Q: What does PBEsol give for AuBiSe2 (space group P3m1) (at 8 GPa)?
A: The mean atomic volume is 22 Å³/atom.